Compound & System & Functional & Remark & net Bader charge per unit area of the O [e/nm²] \\
\hline
two MnP-type NiSi(010) electrodes joined by 28.1 O atoms per nm² & written bottom/top, parallel close-packed rows & DFT (r2SCAN) & an idealized interface; a lower structure may exist & -47.3 \\
hcp Ru(0001) / 7.3 O atoms per nm² / CsCl-type NiAl(110) junction & from bottom to top, 13:7 cell coincidence, strain no more than 1.1%, close-packed rows aligned & DFT (r2SCAN) & an idealized interface; a lower structure may exist & -12.6 \\
Cu/O/Cu sandwich with fcc (111) leads and an O coverage of 7.5 atoms/nm² & from bottom to top, no twist between close-packed directions, aligned leads & DFT (r2SCAN) & an idealized interface & -8.6 \\
pair of cubic L1_2 Al$_3$Sc(111) leads joined through 8.1 × 10¹⁴ atoms cm⁻² of oxygen & from bottom to top, no twist between close-packed directions, aligned leads & DFT (r2SCAN) & an idealized interface; a lower structure may exist & -14.6 \\
Ir/O/Ir sandwich with fcc (001) leads and an O coverage of 15.2 atoms/nm² & written bottom/top, parallel close-packed rows & DFT (r2SCAN) & an idealized interface; a lower structure may exist & -13.5 \\
hcp Ru(0001) on both sides of 3.5 O atoms per nm² & written bottom/top, parallel close-packed rows & DFT (r2SCAN) & an idealized interface & -3.0 \\
two CsCl-type RuSi(110) electrodes joined by 3.3 O atoms per nm² & written bottom/top, parallel close-packed rows & DFT (r2SCAN) & an idealized interface; a lower structure may exist & -5.3 \\
bcc W(110)/W(110) interface with 45.8 × 10¹⁴ O atoms/cm² between the two sides & written bottom/top, parallel close-packed rows & DFT (r2SCAN) & an idealized interface; a lower structure may exist & -48.7 \\
Ti-terminated C49 TiSi2(010) / 3.2 O atoms per nm² / Si2-terminated C49 TiSi2(010) junction & written bottom/top, parallel close-packed rows & DFT (r2SCAN) & an idealized interface & -4.6 \\
bcc Mo(001)/Mo(001) interface with 6.7 × 10¹⁴ O atoms/cm² between the two sides & written bottom/top, parallel close-packed rows & DFT (r2SCAN) & an idealized interface & -7.7 \\
junction of two C11b-phase MoSi$_2$(110) electrodes with interfacial O at an areal density of 7.1 atoms nm⁻² & written bottom/top, parallel close-packed rows & DFT (r2SCAN) & an idealized interface; a lower structure may exist & -12.0 \\
bcc Mo(110) / 45.5 O atoms per nm² / hcp Ru(0001) junction & from bottom to top, interface supercell of 14:15 surface cells, strain no more than 1.4%, close-packed rows 11° off those of the crystal before & DFT (r2SCAN) & an idealized interface; a lower structure may exist & -51.2 \\
the bcc W(110) / 7 O atoms per nm² / fcc Cu(111) junction & listed from the bottom up, matched at 14:18 surface cells, strained by up to 1.3%, each crystal's close-packed rows turned from the last one's by 6° & DFT (r2SCAN) & an idealized interface & -8.3 \\